Calculated properties

Calculations on valence-band holes in PbSnTe₂ (space group R3̄m) with HSE06 + SOC yield a Seebeck coefficient S at T = 900 K and doping concentration 1e+18 cm⁻³ of 43 μV/K, a Seebeck coefficient S at T = 900 K and doping concentration 1e+19 cm⁻³ of 142 μV/K, a Seebeck coefficient S at T = 900 K and doping concentration 1e+20 cm⁻³ of 232 μV/K and a Seebeck coefficient S at T = 900 K and doping concentration 1e+21 cm⁻³ of 106 μV/K. With HSE06 + SOC, we obtain for negative charge carriers (e⁻) in Cu₄InSc (space group F4̄3m) a Seebeck coefficient S at T = 900 K and doping concentration 1e+18 cm⁻³ of 33 μV/K, a Seebeck coefficient S at T = 900 K and doping concentration 1e+19 cm⁻³ of 31 μV/K, a Seebeck coefficient S at T = 900 K and doping concentration 1e+20 cm⁻³ of 13 μV/K and a Seebeck coefficient S at T = 900 K and doping concentration 1e+21 cm⁻³ of -50 μV/K. Calculations on valence-band holes in Ca₃N₈O₆P₆ (space group P3̄) with HSE06 + SOC yield a Seebeck coefficient S at T = 900 K and doping concentration 1e+18 cm⁻³ of 710 μV/K, a Seebeck coefficient S at T = 900 K and doping concentration 1e+19 cm⁻³ of 511 μV/K, a Seebeck coefficient S at T = 900 K and doping concentration 1e+20 cm⁻³ of 313 μV/K and a Seebeck coefficient S at T = 900 K and doping concentration 1e+21 cm⁻³ of 118 μV/K. With r2SCAN + SOC, we obtain for valence-band holes in Cu₄Te₄Ti (space group I4̄2m) (remark: The undoped crystal's own electrons and holes change the coefficient by 10 μV/K or more up to 10¹⁹ per cm³ at 900 K, and the second set's often at heavier doping and lower temperature too. Those values hang on the gap, and on giving electrons and holes the same relaxation time. r2SCAN usually makes a gap too narrow. HSE06 gives these bands a gap of 1.47 eV) a Seebeck coefficient S at T = 900 K and doping concentration 1e+18 cm⁻³ of 350 μV/K, a Seebeck coefficient S at T = 900 K and doping concentration 1e+19 cm⁻³ of 571 μV/K, a Seebeck coefficient S at T = 900 K and doping concentration 1e+20 cm⁻³ of 390 μV/K and a Seebeck coefficient S at T = 900 K and doping concentration 1e+21 cm⁻³ of 200 μV/K.